Q: What does r2SCAN give for LaAu$_{2}$Sn$_{2}$ [I4/mmm]?
A: The bandwidth of hyperbolic dispersion is 0.29 eV and the interband ε$_{2}$ averaged over 800–2500 nm is 25.

Q: What does r2SCAN give for CuPtO2 [Pmna]?
A: The magnitude of the Cu spin magnetic moment with spin-orbit coupling is 0.58 μ_B.

Task: estimate the r2SCAN+rVV10 result for RbNaCd$_{3}$S$_{4}$ [Cm].
Answer: formation energy per atom -0.97 eV/atom

Task: estimate the r2SCAN + spin-orbit coupling result for RbMg4BiSb2 [P4/mmm].
Answer: VB spin splitting 0.00 meV, coefficient α of the SOC-induced valence-band spin splitting 0.00 eV Å, energy separation of the spin-split conduction bands 0.00 meV and linear spin-splitting coefficient of the conduction band 0.00 eV Å

Task: estimate the r2SCAN+U result for CoF6SbTl [P3, trigonal].
Answer: Co local moment 2.61 μ_B

Task: estimate the r2SCAN+U result for Na$_{6}$MnF$_{8}$ [Fm$\bar{3}$m].
Answer: magnetic moment 0.33 μB per atom

Task: estimate the r2SCAN+U result for Na$_{2}$Mn(SO$_{4}$)$_{2}$ [C2/c].
Answer: modulus of rigidity (G) 27.0 GPa, elastic modulus 67.6 GPa, negative ratio of transverse to axial strain 0.25, mass per unit volume 3.07 g cm⁻³, bulk modulus of elasticity 43.9 GPa and Ranganathan–Ostoja-Starzewski anisotropy index 0.44

Q: What does r2SCAN give for HfFe$_{4}$In [F$\bar{4}$3m]?
A: The average net Bader charge per Hf atom is 1.41 e, the average net Bader charge per Fe atom is -0.36 e and the average net Bader charge per In atom is 0.02 e.

Q: What does r2SCAN give for Ni3B [Pnma]?
A: The principal component of the electric field gradient at the boron site is -0.38 ×10²¹ V/m², the (V$_{xx}$ − V$_{yy}$)/V$_{zz}$ at the B site is 0.28, the magnitude of the B quadrupole coupling constant is 0.378 MHz and the highest B NQR frequency is 0.191 MHz.

Task: estimate the r2SCAN result for NbNi4Zn3 [R-3m].
Answer: average Bader volume of Nb 12.9 Å^3, average Bader volume of Ni 12.6 Å^3 and average Bader volume of Zn 11.7 Å^3

Task: estimate the r2SCAN result for BaZn$_{2}$Al [Cmcm].
Answer: shortest Zn–Al bond length 2.56 Å and shortest Ba–Al bond length 3.51 Å

Task: estimate the r2SCAN result for RuPdAs [F$\bar{4}$3m].
Answer: DOS at the Fermi level 0.43 per eV per atom